- hydroxylated m-HfO2(-111) with terminal and bridging OH coverages of 2.3 and 2.3 nm⁻², Cl atom (bonded to Sn; one of 2 alike) of intact adsorbed SnCl4, 0.76 nm⁻² coverage: r²SCAN on r²SCAN+rVV10 geometries (remark: a bond of the surface opens) Cl Bader charge (ground state) -0.61 e, net Bader charge of the core-ionized chlorine atom, core-hole charge included 0.05 e, Bader electrons gained by the adsorbate upon core-hole creation (overestimates the charge transfer) 0.18, difference between the highest and lowest initial-state Cl 2p3/2 shifts of like atoms 0.20 eV
- amorphous SiO2 with 4.1 OH/nm², band of the antisymmetric Si-O stretch of O bonded to two Si (one mode per cell) at the reacting site after the step O-H* + SiMe3(OEt) → O-SiMe2(OEt)* + CH4, lateral cell size 1.5 nm²: rev-vdW-DF2 (remark: one small patch, and a learned potential made the glass; the product may have lower forms) mean length of the bonds involved in the stretch 1.633 Å